DFT results

| compound | case | functional | remark | shortest nonbonded distance from adsorbate Cl to surface H [Å] | largest change in Si-Cl bond length on adsorption [Å] | largest change in Si-H bond length on adsorption [Å] |
|---|---|---|---|---|---|---|
| SiH2Cl2 adsorbed on TiN(111), with a full layer of O in the places of the next N, and H on one O in three | coverage 1.08 per nm², intact | r²SCAN+rVV10 | an idealized termination | 2.62 | 0.009 | -0.002 |